Simulation summary

a mean-field microkinetic model on r²SCAN+rVV10//rev-vdW-DF2 (worse than guessing on published processes) run on thermal ALD of RhSi on Si-terminated MnP-type RhSi(011) (axes b < a < c) from Rh(acac)(CO)2, then SiH2Cl2, doses: 10 Pa for 2 s then 100 Pa for 10 s, with 5 s purges, acac: acetylacetonate (remark: this model missed its lab check; growth from the precursor alone may be false; the precursor already loosens a ligand as it lands; the model has no sink for the precursor's carbon, so any that stays limits growth; some by-products' volatility is assumed; no growth of RhSi, with solid SiO2 favoured; that may be false, as this functional puts deposition too far uphill; not yet steady) finished: net Si growth per cycle (300 °C) = 0.0050 atoms/nm²
HSE06 run on threefold-coordinated N with a dangling bond (bonded to two Si and one Ga) near Si3N4/GaN interfaces on polar GaN faces, 1.4 Å into amorphous Si3N4 from interface 1 (Ga face, (0001), of GaN) (remark: one site in one model; the carrier is trapped on other atoms nearby; this method missed its lab check) finished: transition level above valence band of GaN (0/-1) = 1.25 eV
DD-r²SCAN run on beta-Ga2O3 (C2/m), Ti on Ga's site next to a vacancy of Ga, in its lowest form at each charge (remark: not checked against measurements) finished: relaxation volume (charge 0) = -3.1 Å³
r²SCAN run on In2O3 with an amorphous structure, O atom (bonded to 3 In; 2.61 Å from the defect) at interstitial H (charge +1; as a hydroxyl; nearest metals In at 2.6 Å, In at 2.6 Å, In at 2.6 Å, In at 2.7 Å and In at 2.8 Å) (remark: such values missed their lab check; a learned potential made the glass) finished: quadrupole coupling C_Q of ¹⁷O = 3.82 MHz, field-gradient asymmetry η = 0.15
harmonic transition-state theory on rev-vdW-DF2 run on the reaction HCl* → Cl* + H* on Ru/Si-terminated CsCl-type RuSi(110) precovered with 6.2 P per nm², 0.97 nm² cell (remark: this method missed its lab check on clean surfaces' barriers; the surface itself rearranges) finished: log10 of the backward rate constant in s⁻¹ (300 °C, per site at unit coverages) = 6.7
rev-vdW-DF2 run on bare Al(111) substrate, ordered monolayer of the phosphonic acid C12H11O3P (R-PO(OH)2 → RPO3H* + ½ H2, R = biphenyl-4-yl), 3.63 × 10¹⁴ molecules/cm², 1 per cell finished: mean number of bonds to the surface = 2 per molecule, mean bond length from the molecule's O to the surface's Al = 1.93 Å
rev-vdW-DF2 run on CH2OH adsorbed on CO-precovered Rh(211) with 9.4 CO per nm², supercell area of 1.07 nm² finished: net Bader charge on the adsorbate = 0.05 e, work function change on adsorption = -0.06 eV, highest harmonic wavenumber of the adsorbate = 3330 cm-1
r²SCAN run on cobalt on Ru sites in the RuAl(110) / Si-terminated 3C-SiC(111) coincidence interface, areal solute density 1/1.64 nm⁻², commensurate 13:20 surface cells, θ = 16.1°, ε(SiC) = 0.8%, -1.3% (remark: not checked against measurements; an idealized interface, with no sites tried inside the SiC) finished: segregation energy from a substitutional site in bulk RuAl (negative if bound) (most stable site) = -0.26 eV
GGA-PBEsol run on a 5-atom In cluster on bare cubic TaN(100), distorted, unreacted with the surface (remark: the same calculation in r2SCAN+rVV10 missed its lab check; a soft, vacancy-free slab, unlike the real crystal) finished: energy of the heaped or upright form less the flat-lying form = 0.33 eV
transition-state theory on ωB97M-V//r²SCAN+rVV10 run on hydrogen-passivated germanium (001) surface with 2×1 periodicity, reaction Ga(CH3)3(g) + H* → Ga(CH3)2* + CH4(g) (exchange with a surface group; the two bonds swap partners) at a surface Sn atom next to Ge, 2.56 nm² supercell (remark: not checked against measurements) finished: log10 of the rate of crossing the barrier in s⁻¹ (from the gas at 1 Torr, per free site, 300 °C) = -5.0, log10 of the rate of crossing the barrier in s⁻¹ (from the gas at 1 Torr, per free site, 400 °C) = -4.2, log10 of the rate of crossing the barrier in s⁻¹ (from the gas at 1 Torr, per free site, 500 °C) = -3.6, log10 of the rate constant of crossing the barrier in s⁻¹ (from the adsorbed state, 300 °C) = 2.9, log10 of the rate constant of crossing the barrier in s⁻¹ (from the adsorbed state, 400 °C) = 4.3, log10 of the rate constant of crossing the barrier in s⁻¹ (from the adsorbed state, 500 °C) = 5.4
optB88-vdW//rev-vdW-DF2 run on reaction Si3H8* → SiH3SiH2SiH2* + H* on Ni-terminated δ-Ni2Si(100) (axes b < a < c) precovered with 2.9 CH2CHCH2 per nm², supercell area of 1.05 nm² (remark: the same calculation in rev-vdW-DF2 missed its lab check on clean surfaces' barriers; the layer rearranges into a higher form than its reference, and a lower one may exist; an adsorbate has partly split) finished: reverse activation barrier from the separately adsorbed products = 0.44 eV
rev-vdW-DF2 run on adsorbate-free Ru(0001), band of the C-H stretch of CH bonded to two C and N (2 modes per cell) at the reacting site after the step SiH3(NiPr2) → SiH3* + NiPr2*, 1.0 nm² surface cell (remark: the product may have lower forms) finished: mean length of the stretching bonds = 1.127 Å